Crystal, Symmetry, System, Method, Remark, Result
HfZrO4, Pc, "Sc on Hf's site next to W on Hf's site, polar orthorhombic phase, Hf and Zr in alternate (001) planes, charge +1, atom: W with 7 O at 1.81 to 2.21 Å, part of the defect", PBEsol ΔSCF on r2SCAN geometries, "such values missed their lab check, which had only other elements", ΔE_B(W 4f) relative to W_Hf (q = +2) -0.18 eV
monoclinic HfO2, P2_1/c, "W–Ba defect pair (W_Hf–Ba_Hf), charge 0, atom: W with 7 O at 1.84 to 2.32 Å, part of the defect", HSE06 ΔSCF on r2SCAN geometries, "such values missed their lab check, which had only other elements", ΔE_B(W 4f) relative to W_Hf (q = +2) -0.75 eV
a-HfO2/1L-WSe2 heterostructure, -, W atom (bonded to 5 Se at 2.47 to 2.52 Å; 2.9 Å from the defect's centre; 3.0 Å into the monolayer WSe2 from the other interface) at a Se vacancy with added 2 F (charge -1; spin moment 1 μB; 1.3 Å into the monolayer WSe2 from the interface) in a stack, r2SCAN ΔSCF on HSE06+D3(BJ) geometries, atoms' shifts narrowly missed their lab check; one small model of the interface; the mean of any spin-split line, chemical shift of the W 4f line relative to its mean in defect-free monolayer WSe2 -0.42 eV
amorphous HfO2 layer between (110)-oriented tungsten electrodes with an additional 6.2 oxygen atoms per square nanometre, -, "W atom (bonded to 2 O at 2.20 to 2.35 Å, 9 W at 2.66 to 3.27 Å and 1 Al at 2.70 Å; bonded to the added Al; in the electrode's outer plane) at Al on W's site (in the electrode's outer plane) in a stack", LAK ΔSCF on r2SCAN geometries, "atoms' shifts narrowly missed their lab check; one small model of the interface; the stack has a lower, rebuilt form", W 4f core-level shift (CLS) referenced to the same atom in the defect-free cell -0.27 eV